Calculated properties

Hf(NEtMe)4 adsorbed on bare W(110), coverage 0.67 per nm², intact by vdW-DF2 → closest bonding distance of adsorbate Hf to surface W 3.30 angstrom